First-principles data

amorphous indium-gallium oxide (3:1 In:Ga), In atom (with a share of the trapped electrons; neighbours O at 2.15, 2.23 and 2.44 Å; H at 1.99 Å; nearest metal In at 2.95 Å; 1.55 Å from the defect) at an O vacancy with one H 2.6 Å away (charge -1; as H on metal; the missing O was bonded to 3 In; the metals nearest to the vacant site are In at 1.6 Å, In at 2.2 Å, In at 2.5 Å, In at 2.8 Å and Ga at 3.0 Å)
functional: LAK ΔSCF on r2SCAN geometries
remark: not checked against measurements; a learned potential made the glass; it may ionize in a larger cell; metals trap two of the electrons, and in HSE06 such forms are almost never as stable as charge +1; without the cell's charged background, about 0.2 eV higher per unit of positive charge
In 3d core-level binding energy shift relative to the In average in the defect-free film: -0.15 eV

amorphous indium-zinc oxide (2:1 In:Zn), In atom (with a share of the trapped electrons; neighbours O at 2.14, 2.19, 2.24 and 2.38 Å; nearest metal Zn at 2.84 Å; 1.81 Å from the defect) at an O vacancy holding one H (charge -1; as H on metal; the missing O was bonded to 2 In and 2 Zn; nearest metals Zn at 1.8 Å, In at 1.8 Å, Zn at 2.3 Å, In at 2.3 Å and Zn at 3.3 Å)
functional: LAK ΔSCF on r2SCAN geometries
remark: not checked against measurements; a learned potential made the glass; the structure isn't a minimum in HSE06; it may ionize in a larger cell; metals trap two of the electrons, and in HSE06 such forms are almost never as stable as charge +1; without the cell's charged background, about 0.2 eV higher per unit of positive charge
In 3d core-level binding energy shift relative to the In average in the defect-free film: -0.57 eV

amorphous indium gallium zinc oxide with an atomic ratio of In:Ga:Zn = 2:1:3, In atom (neighbours O at 2.07, 2.14, 2.14, 2.20, 2.23 and 2.62 Å; nearest metal Zn at 2.86 Å; 2.53 Å from the defect) at interstitial H (charge +1; as a hydroxyl; nearest metals Zn at 2.4 Å, In at 2.5 Å, Zn at 2.7 Å, In at 2.7 Å and Ga at 3.0 Å)
functional: r2SCAN ΔSCF
remark: not checked against measurements; a learned potential made the glass; includes a lasting rearrangement of the glass; without the cell's charged background, about 0.2 eV higher per unit of positive charge
In 3d core-level binding energy shift relative to the In average in the defect-free film: 0.26 eV

amorphous indium gallium zinc oxide with an atomic ratio of In:Ga:Zn = 4:1:1, In atom (neighbours O at 2.09, 2.13, 2.14 and 2.19 Å; H at 1.95 Å; nearest metal In at 3.15 Å; 1.95 Å from the defect) at an O vacancy holding two H (charge +2; as one H on metal and a hydroxyl; the missing O was bonded to 3 In and 1 Zn; nearest metals In at 2.1 Å, In at 2.3 Å, Zn at 2.3 Å, In at 2.6 Å and Ga at 3.3 Å)
functional: LAK ΔSCF on r2SCAN geometries
remark: not checked against measurements; a learned potential made the glass; without the cell's charged background, about 0.2 eV higher per unit of positive charge
In 3d core-level binding energy shift relative to the In average in the defect-free film: 0.37 eV

amorphous In-Ga-Zn oxide (In:Ga:Zn = 1:2:1), In atom (neighbours O at 2.13, 2.15, 2.17, 2.24, 2.31, 2.37 and 2.59 Å; nearest metal Ga at 3.00 Å), defect-free, quenched sample 5
functional: HSE06 ΔSCF on r2SCAN geometries
remark: not checked against measurements; a learned potential made the glass
In 3d core-level binding energy shift relative to the In average in the defect-free film: -0.14 eV

amorphous InGaZnO4 generated with a cooling rate of 3 K/ps, In atom (neighbours O at 2.13, 2.16, 2.18 and 2.19 Å; H at 1.78 Å; nearest metal Zn at 3.13 Å; 1.78 Å from the defect) at interstitial H (charge -1; as H on metal; nearest metals In at 1.8 Å, Zn at 2.5 Å, Ga at 2.9 Å, In at 3.1 Å and Ga at 3.1 Å)
functional: r2SCAN ΔSCF
remark: not checked against measurements; a learned potential made the glass; usually not the lowest form at this charge; includes a lasting rearrangement of the glass; without the cell's charged background, about 0.2 eV higher per unit of positive charge
In 3d core-level binding energy shift relative to the In average in the defect-free film: -0.24 eV

amorphous indium gallium zinc oxide with an atomic ratio of In:Ga:Zn = 3:2:1, In atom (with a share of the trapped electrons; neighbours O at 2.08, 2.13 and 2.18 Å; nearest metal In at 2.92 Å; 1.67 Å from the defect) at an O vacancy (charge 0; the missing O was bonded to 4 In; nearest metals In at 1.7 Å, In at 2.1 Å, In at 2.1 Å, In at 2.3 Å and Ga at 3.3 Å)
functional: HSE06 ΔSCF on r2SCAN geometries
remark: not checked against measurements; a learned potential made the glass
In 3d core-level binding energy shift relative to the In average in the defect-free film: -0.38 eV

amorphous indium gallium zinc oxide with an atomic ratio of In:Ga:Zn = 2:3:1, In atom (neighbours O at 2.04, 2.13, 2.18, 2.20, 2.33 and 2.63 Å; nearest metal Ga at 3.21 Å), defect-free, melt-quenched sample 4
functional: HSE06 ΔSCF on r2SCAN geometries
remark: not checked against measurements; a learned potential made the glass
In 3d core-level binding energy shift relative to the In average in the defect-free film: 0.08 eV